{"compound": "GaNiPdCu", "space_group": "F-43m", "system": "at a pressure of 5 GPa", "method": "LDA", "average DOS within approximately ±0.2 eV of the Fermi level [states/eV per atom]": 0.494, "average Fermi velocity [10⁵ m/s]": 5.881}
{"compound": "Ni₂LuB₂C", "space_group": "I4/mmm", "method": "optB86b-vdW", "average DOS within approximately ±0.2 eV of the Fermi level [states/eV per atom]": 0.496}
{"compound": "In₅Sb₄As", "space_group": "R3m", "system": "uniaxial strain ∥ [0001]: +3%", "method": "PBEsol", "average DOS within approximately ±0.2 eV of the Fermi level [states/eV per atom]": 0.038, "energy difference ΔE with respect to the unstrained lattice [meV/atom]": 6.438, "axial stress under uniaxial loading (tensile positive) [GPa]": 2.097}
{"compound": "B2 ScCd", "space_group": "Pm-3m", "method": "PBEsol", "average DOS within approximately ±0.2 eV of the Fermi level [states/eV per atom]": 1.047, "average Fermi velocity [10⁵ m/s]": 3.330, "shear modulus (VRH average) [GPa]": 36.51, "Hill-averaged Young's modulus [GPa]": 94.69, "elastic tensor component C11 [GPa]": 98.19, "elastic tensor component C12 [GPa]": 67.41}
{"compound": "Pt₃Pd₃FeMn", "space_group": "Amm2", "method": "optB88-vdW", "average DOS within approximately ±0.2 eV of the Fermi level [states/eV per atom]": 0.746, "degree of spin polarisation around EF [%]": -4.18, "maximum spin magnetic moment on a single atom [μB]": 3.715}
{"compound": "GaCuSe₂", "space_group": "P3m1", "method": "LDA", "average DOS within approximately ±0.2 eV of the Fermi level [states/eV per atom]": 0.207, "average Fermi velocity [10⁵ m/s]": 2.476}
{"compound": "ZrSi₃C₄", "space_group": "R3m", "method": "PBEsol", "average DOS within approximately ±0.2 eV of the Fermi level [states/eV per atom]": 0.244}
{"compound": "VNbC2", "space_group": "R-3m", "method": "r²SCAN+rVV10", "average DOS within approximately ±0.2 eV of the Fermi level [states/eV per atom]": 0.411, "average Fermi velocity [10⁵ m/s]": 5.016}
{"compound": "Ti4Si3Ge", "space_group": "P2/m", "system": "+1% biaxial strain in the (100) plane", "method": "r2SCAN", "average DOS within approximately ±0.2 eV of the Fermi level [states/eV per atom]": 0.487, "energy difference ΔE with respect to the unstrained lattice [meV/atom]": 2.188, "avg. in-plane stress (+ = tension) [GPa]": 2.374}
{"compound": "VZrN₂", "space_group": "P-3m1", "system": "under biaxial strain of -3% in the (0001) plane", "method": "PBEsol", "average DOS within approximately ±0.2 eV of the Fermi level [states/eV per atom]": 0.599, "average Fermi velocity [10⁵ m/s]": 3.597, "energy difference ΔE with respect to the unstrained lattice [meV/atom]": 25.85, "avg. in-plane stress (+ = tension) [GPa]": -14.53}
{"compound": "SnRh", "space_group": "P2₁3", "system": "uniaxial strain ∥ [110]: -0.5%", "method": "rSCAN", "remark": "doubtful", "average DOS within approximately ±0.2 eV of the Fermi level [states/eV per atom]": 0.229}
{"compound": "PtVSi", "space_group": "F-43m", "system": "using the VCoSi cell parameters", "method": "PBEsol", "average DOS within approximately ±0.2 eV of the Fermi level [states/eV per atom]": 0.839, "average Fermi velocity [10⁵ m/s]": 2.429, "degree of spin polarisation around EF [%]": 22.30, "maximum spin magnetic moment on a single atom [μB]": 0.591}